DFT results

Calculations on BiCdIn2O6 in No. 146 with r2SCAN yield a ΔEf of -1.46 eV/atom. Calculations on Mg2AlSbN4 in No. 31 with r2SCAN yield a ΔEf of -0.81 eV/atom. With r2SCAN, we obtain for Hf2TiN3 in I4/mmm a net magnetization of 0.00 μB per atom. With HSE06, we obtain for Ba2GaNbN4 in No. 15 a net magnetization of 0.00 μB per atom.